{"compound": "rhombohedral Pb3Cd2S2Se3", "space_group": "R3m, rhombohedral", "method": "DFT-r2SCAN", "mean atomic volume [A^3/atom]": 25.6}
{"compound": "tetragonal MnFePd intermetallic", "space_group": "I4mm, tetragonal", "method": "DFT-PBEsol", "remark": "not the ground state", "bulk modulus K [GPa]": 163}
{"compound": "V3MoN4", "space_group": "P-6m2", "method": "LAK", "heat of formation [eV per atom]": -1.07}
{"compound": "rhombohedral Sr3Y4O9 (strontium yttrium oxide)", "space_group": "R3, rhombohedral", "method": "SevenNet-l3i5 (machine-learned potential)", "heat of formation [eV per atom]": -3.20}
{"compound": "KVCl6", "space_group": "R-3", "method": "DFT-PBEsol", "frequency of the lowest Γ-point optical mode (negative values denote imaginary frequencies) [cm⁻¹]": 43.16}
{"compound": "La4TeSe3S2", "space_group": "Pm", "method": "r2SCAN+D3(BJ)", "hole effective mass (harmonic mean over directions) [m_e]": 2.614, "highest phonon frequency at q = 0 for the cell used in the calculation [cm⁻¹]": 223.5, "La2Te2S–La2Se2S mixing energy (R-3m endmembers as reference) [meV/atom]": 2.111}
{"compound": "tetragonal Sc2P (scandium phosphide)", "space_group": "P4/nmm, tetragonal", "method": "DFT-HSE06", "remark": "without LO-TO splitting", "maximum zone-center phonon frequency (no LO-TO splitting) [cm⁻¹]": 327}
{"compound": "MgTiNi2", "space_group": "Fm-3m", "method": "SCAN", "N(E) within ~0.2 eV of EF [states/eV per atom]": 0.731, "mean Fermi velocity ⟨vF⟩ [10⁵ m/s]": 4.210}